| Crystal | Space group | Theory | Result |
|---|---|---|---|
| CoFeGe4 | Cmmm | DFT (r2SCAN) | occupation n_3d per Fe atom 7.1; band center ε_3d − E$_F$ of occupied Fe states -1.93 eV; occupation n_3d per Co atom 8.0; band center ε_3d − E$_F$ of occupied Co states -2.37 eV; occupation n_4s per Ge atom 1.6; band center ε_4s − E$_F$ of occupied Ge states -8.43 eV |
| Pd$_6$AuAs | C2/m | DFT (r2SCAN) | occupation n_4d per Pd atom 9.3; band center ε_4d − E$_F$ of occupied Pd states -2.54 eV; occupation n_5d per Au atom 9.7; band center ε_5d − E$_F$ of occupied Au states -4.06 eV; occupation n_4s per As atom 1.6; band center ε_4s − E$_F$ of occupied As states -11.99 eV |
| PbMgNiF$_6$ | P$\bar{3}$1c | r²SCAN+U | occupation n_2p per F atom 5.7; occupied F 2p band center relative to the valence band maximum -3.14 eV |
| BaPt$_2$Zn | R$\bar{3}$m | DFT (r2SCAN) | occupation n_5p per Ba atom 6.0; band center ε_5p − E$_F$ of occupied Ba states -13.57 eV; occupation n_5d per Pt atom 9.3; band center ε_5d − E$_F$ of occupied Pt states -2.87 eV; occupation n_3d per Zn atom 10; band center ε_3d − E$_F$ of occupied Zn states -7.20 eV |
| Sr$_2$Zn$_4$Ge$_3$Bi | P$\bar{4}$m2 | DFT (r2SCAN) | occupation n_3d per Zn atom 10; band center ε_3d − E$_F$ of occupied Zn states -7.87 eV; occupation n_4s per Ge atom 1.7; band center ε_4s − E$_F$ of occupied Ge states -8.62 eV; occupation n_4p per Ge atom 3.9; band center ε_4p − E$_F$ of occupied Ge states -2.83 eV |
| Ca3Au3In | C2/m | DFT (r2SCAN) | occupation n_5d per Au atom 9.8; band center ε_5d − E$_F$ of occupied Au states -4.78 eV; occupation n_5s per In atom 1.6; band center ε_5s − E$_F$ of occupied In states -5.46 eV; occupation n_5p per In atom 2.7; band center ε_5p − E$_F$ of occupied In states -2.59 eV |
| Ca$_2$B$_2$O$_5$ (calcium pyroborate) | P2$_1$2$_1$2$_1$ | DFT (r2SCAN) | occupation n_2p per B atom 1.1; occupied B 2p band center relative to the valence band maximum -4.17 eV; occupation n_2p per O atom 5.1; occupied O 2p band center relative to the valence band maximum -2.41 eV |
| Rh$_2$Cm$_5$O$_{12}$ | C2/m | DFT (r2SCAN) | occupation n_2p per O atom 4.8; band center ε_2p − E$_F$ of occupied O states -3.42 eV |